Relaxed structures from a DFT study of F on O's site next to Ga on Hf's site in HfZrO4 (Pc); polar orthorhombic phase, Hf and Zr in alternate (001) planes, on the O site with 2 Hf and 1 Zr at a mean 2.11 Å

They can include metastable forms, forms that only their symmetry keeps from distorting, and reference structures, such as a clean host or a free molecule. Many lattices were held, and may come from another functional. Learned potentials proposed many of the starting structures, and made any amorphous part.

A supercell with the defect (1 F, 1 Ga, 23 Hf, 95 O and 24 Zr atoms, charge -1, net moment 1 μB), relaxed in HSE06:
144
Lattice="-5.2731 -10.1022 5.0861 -5.25 5.0511 -10.1482 5.2808 -5.0511 -10.1641" pbc="T T T"
Zr -0.126 -1.181 -17.771
O -1.376 -4.867 -16.496
O -1.368 0.188 -16.49
O -0.697 -2.195 -15.958
O -3.31 -2.905 -15.919
Hf -2.403 -6.244 -15.242
Hf 0.204 -3.876 -15.237
Hf -2.426 -1.185 -15.235
O -3.807 -5.248 -13.971
O -1.175 -4.88 -13.986
O -3.811 -0.183 -13.978
O -1.18 0.176 -13.971
O -4.545 -2.867 -13.464
O -4.552 -7.93 -13.415
O -1.91 -7.233 -13.434
O 0.717 -2.868 -13.427
O -1.908 -2.179 -13.428
Zr -2.774 -8.922 -12.692
Zr -5.415 -6.258 -12.652
Zr -0.132 -6.24 -12.697
Zr -2.77 -3.852 -12.693
Zr 2.494 -3.867 -12.697
Zr -0.137 -1.175 -12.691
Zr -2.787 1.182 -12.69
O -1.402 -4.87 -11.452
O -4.02 -10.287 -11.406
O -1.397 -9.913 -11.411
O -4.034 -5.226 -11.42
O 1.235 -5.229 -11.426
O 3.858 -4.863 -11.413
O -4.038 -0.182 -11.412
O -1.402 0.18 -11.407
O -3.345 -7.902 -10.881
O -5.979 -7.256 -10.858
O -0.704 -7.243 -10.879
O -3.336 -2.851 -10.897
O 1.933 -2.853 -10.88
O -0.714 -2.194 -10.881
O -3.344 2.19 -10.869
O -5.972 -2.193 -10.849
Hf -2.443 -6.218 -10.168
Hf 2.831 -6.24 -10.168
Hf 0.198 -3.855 -10.181
Hf -2.436 -11.268 -10.143
Hf -5.063 -8.931 -10.137
Hf 0.208 -8.913 -10.143
Hf -5.063 -3.864 -10.133
Hf -2.443 -1.184 -10.132
Hf -5.076 1.171 -10.147
O -1.192 -4.875 -8.979
O -3.817 -10.269 -8.882
O -1.181 -9.918 -8.89
O -3.808 -5.235 -8.906
O 1.436 -5.225 -8.91
O -6.455 -4.863 -8.878
O 4.072 -4.872 -8.898
O -3.818 -0.167 -8.89
O -6.451 0.181 -8.878
O -1.189 0.164 -8.878
O 0.732 -7.903 -8.353
O 3.349 -7.223 -8.354
O 0.713 -2.881 -8.365
O -4.54 -2.842 -8.379
O -1.927 -12.269 -8.338
O -4.547 -7.914 -8.344
O -7.192 -7.236 -8.344
O -1.897 -7.214 -8.34
O -7.195 -2.173 -8.326
O -1.923 -2.19 -8.33
O -4.554 2.179 -8.341
Zr -0.137 -6.134 -7.693
Zr -0.155 -11.286 -7.622
Zr -2.787 -8.879 -7.582
Zr 2.489 -8.907 -7.615
Zr -5.418 -6.216 -7.599
Zr -8.053 -3.868 -7.596
Zr 2.491 -3.872 -7.612
Zr -5.403 -1.187 -7.617
Zr -0.156 -1.208 -7.595
Zr -2.777 1.183 -7.603
Zr -2.768 -3.909 -7.544
O -1.197 -4.726 -6.471
O -4.172 -5.094 -6.423
O -4.033 -10.316 -6.328
O 1.255 -10.326 -6.338
O -1.372 -9.898 -6.32
O 1.288 -5.304 -6.346
O -9.331 -5.233 -6.319
O -6.734 -4.887 -6.32
O -4.036 -0.181 -6.334
O -1.407 0.196 -6.328
F -0.573 -7.34 -5.902
O -0.717 -12.291 -5.797
O -3.353 -7.989 -5.766
O -5.978 -7.242 -5.774
O -8.616 -2.867 -5.77
O 1.913 -2.869 -5.821
O -3.331 -2.849 -5.766
O -5.98 -2.203 -5.808
O -3.346 2.2 -5.788
O -0.691 -2.147 -5.74
Hf 0.174 -13.977 -5.077
Hf -2.449 -11.27 -5.071
Hf -5.08 -8.933 -5.059
Hf -7.728 -6.235 -5.061
Hf -5.095 -3.881 -5.064
Hf 0.16 -3.914 -5.093
Hf -2.439 -1.176 -5.058
Hf 0.25 -9.038 -5.039
Ga -2.68 -6.395 -4.834
O -3.827 -10.297 -3.8
O -1.181 -9.946 -3.798
O -9.11 -5.237 -3.799
O -3.913 -5.248 -3.789
O -6.496 -4.862 -3.803
O -3.829 -0.168 -3.813
O -1.198 0.198 -3.802
O -1.159 -4.788 -3.739
O -1.931 -12.291 -3.271
O -7.199 -7.229 -3.255
O -4.552 -2.865 -3.269
O 0.723 -2.85 -3.266
O -4.569 -7.931 -3.249
O -1.922 -7.254 -3.19
O -1.946 -2.149 -3.236
Zr -2.777 -3.895 -2.561
Zr -2.796 -8.934 -2.504
Zr -5.432 -6.225 -2.523
Zr -0.182 -6.217 -2.548
Zr -0.157 -1.193 -2.54
O -4.052 -10.289 -1.244
O -1.423 -9.938 -1.243
O -4.042 -5.237 -1.24
O -1.422 -4.871 -1.233
O -3.36 -7.917 -0.691
O -5.99 -7.24 -0.692
O -3.349 -2.857 -0.72
O -0.719 -2.193 -0.707
Hf -2.471 -11.293 0.019
Hf -5.094 -8.926 0.013
Hf -2.457 -6.232 0.013
O -3.838 -10.276 1.273
O -3.834 -5.225 1.279
O -4.578 -7.921 1.821
